- Sr₃Ca₃GeO₈ (C2/m), -3% biaxial strain in the (001) plane: r2SCAN cell volume per atom 14.7 Å^3/atom
- Lu₂ScInO (P4/mmm), on the lattice of Y2ScInO: MACE-MPA-0 (machine-learned potential) lowest zone-center optical phonon frequency (negative if imaginary) 74.50 cm⁻¹
- Sr₃HfTi₂Pt₆ (Cmmm): PBEsol heat of formation -0.80 eV per atom
- ScSI (R3̄m): optB86b-vdW electron effective mass 2.14 mₑ
- Ba₂InPO₆ (Fm3̄m), +1.5% biaxial strain in the (001) plane: r2SCAN lowest zone-center optical phonon frequency (negative if imaginary) 137.0 cm⁻¹
- SnSSe (P2₁/m): rVV10 cell volume per atom 25.4 Å^3/atom
- AlB2-type YSi₂, +1.2% uniaxial strain along [1-100]: AM05 theoretical energy gap 0.00 eV [experimental value: unstrained YSi2 (phase not stated): band gap 0 eV (metallic, no gap)]
- La4Ga2Si3Ge3 (C2): r2SCAN heat of formation -0.78 eV per atom
- wurtzite ZnSe (P63mc), -1% biaxial strain in the (11-20) plane: r2SCAN E_strain 1.813 meV per atom, direction-averaged in-plane stress σip (positive for tension) -1.196 GPa
- Ba₂LuBiO₆ (Fm3̄m): BLYP+D3 heat of formation -2.66 eV per atom
- ZrMnCoGe (F-43m), +3% biaxial strain in the (001) plane: PBEsol+DMFT highest long-lived on-site d-electron moment in the paramagnetic (PM) phase 1.007 μB, largest instantaneous d-shell moment m_inst 2.107 μB, quasiparticle mass enhancement 1.798
- In₄Al₂As₃Sb₃ (P3m1): HISS electron effective mass 0.06 mₑ